Simulation summary

Mn interstitial in a-HfO2 (charge +3, Fermi level at mid-gap, mean over cells' lowest sites) was studied in PBEsol on r²SCAN geometries (remark: not checked against measurements; a learned potential made the glass; the glass settled further in some cells; this method may prefer other sites), where its incorporation energy with respect to bulk Mn equals 0.48 eV and its solution energy (atomic Mn reference) equals -4.07 eV. A Zn atom (bonded to 4 O; to 5 O without the defect; 4.00 Å from the defect) at an O vacancy holding two H (charge 0; as two H on metals; the missing O was bonded to 4 Zn; nearest metals Zn at 1.7 Å, Zn at 2.0 Å, Zn at 2.1 Å, Zn at 2.6 Å and In at 3.1 Å) in amorphous indium-zinc oxide (1:5 In:Zn) was studied in LAK on r²SCAN geometries (remark: such values missed their lab check; a learned potential made the glass), where its nuclear quadrupole coupling constant C_Q of ⁶⁷Zn equals -10.3 MHz. The etch step (*Ge)GeF3 + Br(g) → *Ge• + GeBrF3(g) (Br• breaking the last Ge-Ge back bond; once the site has reacted with 2 F2) on Ge(100)-(2×1):F with one F on each dimer atom (1.28 nm² cell) was studied in r²SCAN+rVV10 (remark: not checked against measurements; other bonds change too; without the halogen atom's spin-orbit coupling), where its ΔE (separated reactants → separated products) equals -0.98 eV and its reaction energy before product desorption, relative to the separated reactants equals -1.73 eV. Within r²SCAN with a full core hole, an O atom (neighbours Ga at 1.86 Å (which has 4 O), In at 2.14 Å (6 O), In at 2.32 Å (6 O), In at 2.39 Å (6 O)) in amorphous indium-gallium oxide (3:1 In:Ga) (defect-free, quenched sample 7, 1 eV broadening, energy scale calibrated to ZnO's measured peak) (remark: such values missed their lab check; a learned potential made the glass) is found to have an oxygen K-edge XAS onset (0.25 Mb cross-section threshold) of 532.24 eV, an O K-edge absorption centroid position in the 528–548 eV window of 538.21 eV, an O K-edge XANES peak energy (peak 1 of 2) of 534.2 eV and an energy of the 2nd of 2 peaks in the O K-edge XANES of 538.6 eV. Within HSE06//r²SCAN+rVV10, the reaction O(surface) + 1/2 S2(g) → S(surface) + 1/2 O2(g) on initially bare tetragonal SrTiO3(001), TiO2-ended, after replacing 2.5 O per nm² by S (1.21 nm² cell) (remark: not checked against measurements; a rebuilt layer, which a real surface needn't reach) is found to have a mean energy of reaction for building up this coverage from zero of 0.97 eV. Within ωB97M-V//ωB97X-D3(BJ), the gas-phase dissociation Co(EtCp)F⁺ → CoF + EtCp⁺ (remark: not checked against measurements; a ground state's spin is unsure; spin-contaminated) is found to have a 0 K dissociation energy of 3.29 eV. Within HSE06-D3(BJ)//r²SCAN+rVV10, the etch step (*Ge)(*Si)(*SiF)SiF + F2(g) → (*Si)(*SiF)SiF2 + *GeF (F2 breaking the Si-Ge back bond; Ge in place of one of the site's Si neighbours) on F-terminated Si(100)-(2×1) (one F per dimer atom) (1.18 nm² cell) (remark: not checked against measurements) is found to have an energy of reaction (infinitely separated reactants to product) of -6.19 eV. The (O_N–O_N) defect complex in AlN (charge -2, C1 symmetry, local vibrational mode: the only one, mainly a stretch of Al-O) was studied in r2SCAN meta-GGA (remark: may lie within the host's longitudinal optical band), where its proportion of the vibrational mode's kinetic energy carried by the defect O with the smaller separation from its closest Al equals 0.43, its mode KE fraction on one nearby N equals 0.34, its mode kinetic energy fraction on Al at 1.72 Å from the defect's O equals 0.10, its modal KE fraction on the defect O with the larger d_min(O–Al) equals 0.02 and its vibration angle from the c-axis for the defect O atom that is closer to its nearest Al neighbor equals 79 deg. Within r²SCAN+rVV10, initially adsorbate-free monoclinic ZrO2(001) (restructured, HF uptake of 5.6 molecules nm⁻²) (1.07 nm² cell) (remark: a rebuilt layer, which a real surface needn't reach; from a provisional projection) is found to have an average Zr-O back-bond ICOHP before surface modification (bonds that stay intact, surface Zr that receives 1 added F) of -4.90 eV and a bond-averaged ICOHP for intact back bonds from surface Zr with 1 added F to neighboring O, after modification of -4.43 eV. The reaction SiH2(g) + CH3* → CH2(SiH3)* (insertion in a surface bond) at a surface Si atom on 4H-SiC(11-20) passivated with hydrogen except at the sites involved (a neighbouring C bears H, 1.07 nm² cell) was studied in rev-vdW-DF2//r²SCAN+rVV10 (remark: not checked against measurements), where its activation energy E_a measured from the adsorbed state equals 0.67 eV, its ΔE‡ relative to separated reactants equals 0.24 eV and its ΔE‡_rev equals 2.75 eV. The (Ca_Ga–Sc_Ga) defect complex in GaN (charge 0, spin 1/2, about C1 symmetry, nucleus: Ga with 4 N at 1.93 to 1.95 Å, 3.36 Å from the atom with the most spin) was studied in DD-PBE0 on HSE06 geometries (remark: the isotropic part lacks core polarization), where its isotropic hyperfine parameter a(⁶⁹Ga) equals -11.8 MHz and its axial hyperfine coupling constant b of ⁶⁹Ga (with A∥ = a + 2b) equals 0.53 MHz. A C atom (in C11H24HfN3, which has no bond to the surface; bonded to 3 H and N; one of 6 alike) of reacted HfCp(NMe2)3 (turned into C11H24HfN3 (with H from the slab, with no bond to the surface)) on TiN(111), with a full layer of O in the places of the next N, and H on one O in three (coverage 0.62 per nm²) was studied in RPBE ΔSCF on r²SCAN+rVV10 geometries (remark: not checked against measurements; an idealized termination; other products may be lower; the hole is probably overscreened in this small cell; a charge-transfer final state, so the main line may lie higher), where its ΔBE(C 1s) vs. C bonded to 3 H and N in HfCp(NMe2)3(g) (adsorbate-free surface work function added) equals -0.10 eV.